DFT results

r2SCAN predicts that Y3Zr3CuTe2 [P-62m] has an EFG tensor eigenvalue V$_{zz}$ for Cu of -2.78 ×10²¹ V/m², a quadrupole asymmetry parameter for copper of 0.00, a magnitude of C$_{Q}$(Cu) of 14.8 MHz, a highest-frequency Cu NQR line of 7.39 MHz, an EFG tensor eigenvalue V$_{zz}$ for Te of -8.77 ×10²¹ V/m² and a quadrupole asymmetry parameter for tellurium of 0.00.
r²SCAN+rVV10 gives monoclinic YAgTe$_{2}$ [P2$_{1}$/c] an EFG tensor eigenvalue V$_{zz}$ for Ag of -4.70 ×10²¹ V/m², a quadrupole asymmetry parameter for silver of 0.32, an EFG tensor eigenvalue V$_{zz}$ for Y of 3.81 ×10²¹ V/m² and a quadrupole asymmetry parameter for yttrium of 0.47.
r²SCAN+U gives rhombohedral Ca$_{3}$PuO$_{6}$ [R$\bar{3}$] an EFG tensor eigenvalue V$_{zz}$ for Ca of -2.29 ×10²¹ V/m², a quadrupole asymmetry parameter for calcium of 0.22, a magnitude of C$_{Q}$(Ca) of 2.26 MHz and a highest-frequency Ca NQR line of 0.483 MHz.
r2SCAN predicts that orthorhombic ScRhGe [Pnma] has an EFG tensor eigenvalue V$_{zz}$ for Ge of 4.87 ×10²¹ V/m², a quadrupole asymmetry parameter for germanium of 0.40, a magnitude of C$_{Q}$(Ge) of 23.1 MHz and a highest-frequency Ge NQR line of 3.80 MHz.
r²SCAN+rVV10 gives Ag3Sc3TiTe8 [R-3m] an EFG tensor eigenvalue V$_{zz}$ for Ti of -1.33 ×10²¹ V/m², a quadrupole asymmetry parameter for titanium of 0.00, a magnitude of C$_{Q}$(Ti) of 7.93 MHz and a highest-frequency Ti NQR line of 1.70 MHz.
r2SCAN gives tetragonal Pt$_{5}$AlP [P4/mmm] an EFG tensor eigenvalue V$_{zz}$ for Al of 0.08 ×10²¹ V/m², a quadrupole asymmetry parameter for aluminum of 0.00, a magnitude of C$_{Q}$(Al) of 0.297 MHz, a highest-frequency Al NQR line of 0.089 MHz, an EFG tensor eigenvalue V$_{zz}$ for P of 1.03 ×10²¹ V/m² and a quadrupole asymmetry parameter for phosphorus of 0.00.
r2SCAN predicts that LaCoSi2 [Cmcm] has an EFG tensor eigenvalue V$_{zz}$ for La of 4.33 ×10²¹ V/m², a quadrupole asymmetry parameter for lanthanum of 0.72, a magnitude of C$_{Q}$(La) of 21.6 MHz, a highest-frequency La NQR line of 4.37 MHz, an EFG tensor eigenvalue V$_{zz}$ for Co of 1.36 ×10²¹ V/m² and a quadrupole asymmetry parameter for cobalt of 0.96.
r²SCAN+U gives double perovskite bismuth nickel manganese oxide [P2$_{1}$/c] an EFG tensor eigenvalue V$_{zz}$ for Bi of -11.4 ×10²¹ V/m², a quadrupole asymmetry parameter for bismuth of 0.43, a magnitude of C$_{Q}$(Bi) of 116 MHz, a highest-frequency Bi NQR line of 19.1 MHz, an EFG tensor eigenvalue V$_{zz}$ for Ni of -0.81 ×10²¹ V/m² and a quadrupole asymmetry parameter for nickel of 0.35.